DFT results

GGA-PBEsol gives Zn₃CdSe₃Te (No. 8) (-3.6% uniaxial strain along [010]) a mean atomic volume of 25 A^3/atom.